{"compound": "ordered Cd0.5Zn0.5S0.5Se0.5", "space_group": "P3m1", "system": "neutral Cd self-interstitial (Cd_{i}), 36-atom supercell, +1% in-plane biaxial strain, (0001)-oriented in the ordered crystal's frame, pure-element reservoirs", "method": "rVV10", "remark": "doubtful: it includes the strain energy of another functional's geometry", "defect formation enthalpy ΔH_f [eV]": 2.28}
{"compound": "TaSiAs", "space_group": "P4/nmm", "system": "(100) facet, 3.5 Å thick film", "method": "LDA", "calculated bandgap energy [eV]": 0.00}
{"compound": "SrFe2As2", "space_group": "I4/mmm", "system": "(101) surface, 3.7 Å film", "method": "PBEsol", "remark": "doubtful", "surface energy [J/m²]": 1.33}
{"compound": "PdTh", "space_group": "Pnma", "system": "(001) facet, 5.8 Å thick film", "method": "r²SCAN", "surface energy [J/m²]": 1.43}
{"compound": "α-GeSe", "method": "rev-vdW-DF2", "enthalpy of formation [eV/atom]": -0.25, "observed": "formation enthalpy -50.3 kJ/mol (298.15 K)"}
{"compound": "Li2ClF", "space_group": "P4/mmm", "system": "(110) surface, 4.8 Å film", "method": "PBE", "remark": "doubtful: the cells may differ in a second way, such as a distortion that only some of them made, so their differences needn't come from the stated change", "average nearest-neighbor distance ⟨d_NN⟩ [angstrom]": 2.090, "geometric slab thickness excluding atomic radii [angstrom]": 3.035, "minimum nearest-neighbour distance [angstrom]": 1.816}
{"compound": "ReMoS4", "space_group": "Pm", "system": "atomically thin sheet, 1-layer slab", "method": "PBE+D3(BJ)", "electron work function [eV]": 4.47}
{"compound": "chalcopyrite InAgSe2", "system": "(110) facet, 8.6 Å thick film", "method": "rev-vdW-DF2", "remark": "doubtful: it includes the strain energy of another functional's geometry", "surface energy [J/m²]": 0.40}
{"compound": "GaAlAsBi", "space_group": "R3m", "system": "Pb-for-Ga substitution (Pb_{Ga}), 1/7 substitution", "method": "PBEsol", "ΔE_sub [eV]": 1.30}
{"compound": "NbVSe4", "space_group": "P-6m2", "system": "Ge-for-Nb substitution (Ge_{Nb}), 1/4 substitution", "method": "PBE+D3(BJ)", "density of states within about 0.4 eV of the Fermi energy [states/eV per atom]": 0.574, "spin polarization around the Fermi energy [%]": -14.96, "total spin magnetic moment of the cell [μB]": 3.457, "largest single-site spin moment (m_max) [μB]": 0.842}
{"compound": "HfO2", "system": "(100) surface slab, thickness ≈ 7 Å", "method": "PBEsol", "conduction band minimum below the vacuum level [eV]": 2.12}
{"compound": "AgNO2", "space_group": "Imm2", "system": "atomically thin sheet, N = 3 layers", "method": "r2SCAN+D3(BJ)", "cleavage energy E_cl [J/m²]": 0.62}
{"compound": "Al2Mg", "system": "(11-20) surface slab, ~7 Å slab cut parallel to {110} of the cubic parent structure, with Sn occupying the outermost Al sites", "method": "PBE", "remark": "doubtful", "density of states within about 0.2 eV of the Fermi energy [states/eV per atom]": 0.542}
{"compound": "ordered Hf0.5Zr0.5Ge0.5Si0.5O4", "space_group": "I-4", "method": "MACE-MPA-0 (machine-learned potential)", "bulk modulus B [GPa]": 216}
{"compound": "Ni3Pd2", "space_group": "C2/m", "system": "(001) facet, 10.9 Å thick film", "method": "PBE", "electron work function [eV]": 4.84}
{"compound": "ordered CoNiSi0.5Ge0.5", "space_group": "Pm", "method": "PBE", "enthalpy of formation [eV/atom]": -0.34}